First-principles data

[PET-OMat-S (machine-learned potential)] HfCo2Ga (P42/mmc): formation enthalpy = -0.4 eV per atom